DFT results

Ga1 Pu1 Sn1 in P6/mmm, 1 + 1 superlattice / PBEsol+SOC / total magnetic moment per atom 1.72 μB per atom
Fe1 Mn1 Si1 V1 in F-43m, 1 + 1 superlattice / DFT (LDA) (remark: not the ground state) / total magnetic moment per atom 0.63 μB per atom
Fe1 Mo1 Ta2 in P4/mmm / TM / total magnetic moment per atom 0.13 μB per atom
Rb2MnCl4 in I4/mmm / hybrid DFT (HSE06) (remark: not the ground state) / total magnetic moment per atom 0.71 μB per atom
Co2GaGe in Fm-3m / BEEF-vdW / total magnetic moment per atom 0.31 μB per atom
Fe2CoGa in F-43m / MS-PBEl / total magnetic moment per atom 1.45 μB per atom [lab value: Fe2CoGa (L2_1, Fm-3m): saturation moment per atom = 1.27 μB]
Gd2BiO2 in I4/mmm / PBEsol+SOC / total magnetic moment per atom 2.77 μB per atom
LaCmCl6 in P-6 / DFT-PBEsol / total magnetic moment per atom 0.88 μB per atom